DFT results

| formula | space group | case | theory | result |
|---|---|---|---|---|
| Al5 Co1 Nb1 | P4/mmm | - | r2SCAN-L | density of electronic states g(E) within roughly 0.4 eV on either side of the Fermi level 0.480 states/eV per atom |
| Nb2 Ta2 Ti1 | C2/m | (100) surface, thickness t = 6.7 Å | DFT (PBEsol) | density of electronic states g(E) within roughly 0.2 eV on either side of the Fermi level 1.333 states/eV per atom |
| Cs1 Rb1 S4 Sb2 | C2 | (100) surface, thickness t = 7.9 Å | DFT (PBEsol) | EA 2.2 eV |
| Cs1 Te2 Ti1 | C2/c | (001) surface, thickness t = 8.8 Å | DFT (r2SCAN) | EA 4.0 eV |
| Cd9 Se8 Sn1 | Cm | intermediate pair configuration | DFT (r2SCAN) | calculated max. energy gap near E_F 0.286 eV; calculated energy separation between the highest filled and lowest empty states 0.286 eV |
| β-Mn-type Mo3Al2C | - | (001) surface, thickness t = 5.1 Å | DFT (r2SCAN) | mean distance to the closest neighbouring atom 2.232 Å; separation of the film's two opposite outermost atomic planes 4.197 Å; shortest interatomic distance d_min 2.008 Å |
| Cu1 Ir4 Ru1 W2 | P3m1 | (11-20) surface, thickness t = 5.5 Å | DFT (r2SCAN) | calculated energy band gap 0.0 eV |
| C1 O3 Tl2 | C2/m | neutral O-site vacancy (site 2 of 2), 36-atom supercell | DFT (PBEsol) | calculated max. energy gap near E_F 1.456 eV; calculated energy separation between the highest filled and lowest empty states 1.456 eV |